{"formula": "Co5Ni2Pt5(001) slab", "sg": "P-1", "xc": "DFT (r2SCAN)", "work function Φ [eV]": 5.0}
{"formula": "YZrOs4(21-30) slab", "sg": "P63mc", "xc": "DFT (r2SCAN)", "surface energy σ [J/m²]": 2.6}
{"formula": "KCa2Y2ZrSb2Te2Cl", "sg": "P4/nmm", "xc": "DFT-LDA", "magnetic moment [μB/atom]": 0.0}
{"formula": "Co21PdAl17Te2", "sg": "I4mm", "xc": "DFT (r2SCAN)", "average volume per atom [Å³ per atom]": 12}
{"formula": "Na2Mg5HfTa4Ru4", "sg": "P4mm", "xc": "DFT (r2SCAN)", "average surface energy of the equilibrium crystal shape [J/m²]": 0.64, "area fraction of the dominant facet family in the Wulff shape [%]": 73, "equilibrium crystal shape (ECS) flatness": 5.1, "elongation of the equilibrium crystal habit": 1, "particle sphericity from the Wulff construction": 0.60, "formation energy at a particle size of 5 nm [eV atom⁻¹]": -0.125}
{"formula": "La3Al", "sg": "I4/mmm", "xc": "DFT (PBEsol)", "modulus of rigidity (G) [GPa]": 23, "E-modulus [GPa]": 58}
{"formula": "Sr3PtSn2O9", "sg": "P21/c", "xc": "DFT (r2SCAN)", "magnetic moment [μB/atom]": 0.0}
{"formula": "Al2SbAs", "sg": "C2", "xc": "r²SCAN+rVV10", "average volume per atom [Å³ per atom]": 26}
{"formula": "HgGeTeO6", "sg": "P312", "xc": "r²SCAN+rVV10", "modulus of rigidity (G) [GPa]": 41, "E-modulus [GPa]": 112}
{"formula": "BaCuSi", "sg": "Pnma", "xc": "DFT (r2SCAN)", "average volume per atom [Å³ per atom]": 26}
{"formula": "BaCu2Te2", "sg": "I4/mmm", "xc": "r²SCAN+rVV10", "formation energy from the elements [eV atom⁻¹]": -0.8}
{"formula": "MgZr3N4", "sg": "I4/mmm", "xc": "DFT (r2SCAN)", "modulus of rigidity (G) [GPa]": 174, "E-modulus [GPa]": 421}
{"formula": "Ca7Zn16SiSb16(10-1) slab", "sg": "C2/m", "xc": "DFT (r2SCAN)", "surface energy σ [J/m²]": 0.3}
{"formula": "Gd4Bi2O9", "sg": "I4/m", "xc": "DFT (r2SCAN)", "D_calc [g/cm^3]": 7.54, "decomposition energy (negative if stable) [meV per atom]": 26, "atomisation energy per atom [eV atom⁻¹]": 5.99}
{"formula": "Sc2Hf5NbN8", "sg": "I4/mmm", "xc": "DFT (r2SCAN)", "magnetic moment [μB/atom]": 0.0}
{"formula": "Mn4Pt12B", "sg": "Im-3m", "xc": "DFT (r2SCAN)", "D_calc [g/cm^3]": 17.05, "decomposition energy (negative if stable) [meV per atom]": 6, "atomisation energy per atom [eV atom⁻¹]": 5.65, "total density of states (TDOS) at EF [per eV per atom]": 0.64}
{"formula": "Mg4CdS5", "sg": "I-4m2", "xc": "the study of doping limits (r²SCAN, against HSE06's band edges)", "n-type doping limit below the conduction band minimum [eV]": -0.07, "p-type Fermi-level pinning energy above the valence-band maximum [eV]": 0.39}
{"formula": "Ba5Ta4O15", "sg": "P-3m1", "xc": "DFT (r2SCAN)", "formation energy from the elements [eV atom⁻¹]": -3.3}
{"formula": "BeHf4Zr2Cl12", "sg": "P1", "xc": "r²SCAN+rVV10", "magnetic moment [μB/atom]": 0.0}
{"formula": "Hf4Au2Zn", "sg": "I4/mmm", "xc": "DFT (r2SCAN)", "magnetic moment [μB/atom]": 0.0}
{"formula": "TaNb(001) slab", "sg": "P4/nmm", "xc": "DFT (r2SCAN)", "surface energy σ [J/m²]": 2.4}
{"formula": "Ir5ZnAl3Si", "sg": "C2/m", "xc": "DFT (r2SCAN)", "formation energy from the elements [eV atom⁻¹]": -0.8}
{"formula": "LaY7O12", "sg": "C2/c", "xc": "DFT (r2SCAN)", "D_calc [g/cm^3]": 5.16, "decomposition energy (negative if stable) [meV per atom]": 13, "atomisation energy per atom [eV atom⁻¹]": 7.18}
{"formula": "BaHgO2", "sg": "P63/mcm", "xc": "hybrid DFT (HSE06)", "formation energy from the elements [eV atom⁻¹]": -1.5}
{"formula": "magnesium selenide", "sg": "I4/m", "case": "ion: Mn2+", "xc": "r²SCAN+U, scaled to measurement", "r2SCAN+U-derived photon energy of Mn(II) emission [eV]": 1.78}
{"formula": "Ca2Zr4Ru3O2", "sg": "I4/mmm", "xc": "DFT (r2SCAN)", "formation energy from the elements [eV atom⁻¹]": -1.4}
{"formula": "ScVO4", "sg": "P-1", "xc": "r²SCAN+rVV10", "formation energy from the elements [eV atom⁻¹]": -3.2}
{"formula": "Ba3SrAl8", "sg": "R3m", "xc": "DFT (r2SCAN)", "compression modulus [GPa]": 46}
{"formula": "AgVF6", "sg": "C2/m", "xc": "DFT (r2SCAN)", "D_calc [g/cm^3]": 3.93, "decomposition energy (negative if stable) [meV per atom]": 9, "atomisation energy per atom [eV atom⁻¹]": 4.15}
{"formula": "Be4Ga3Ge2As3Te4", "sg": "P2221", "xc": "r²SCAN+rVV10", "effective static dielectric constant seen by a point charge": 11.4}
{"formula": "sodium metabismuthate", "sg": "Pn-3", "xc": "DFT (r2SCAN)", "magnetic moment [μB/atom]": 0.0}
{"formula": "MgInSbTe", "sg": "Pca21", "xc": "r²SCAN+rVV10", "magnetic moment [μB/atom]": 0.0}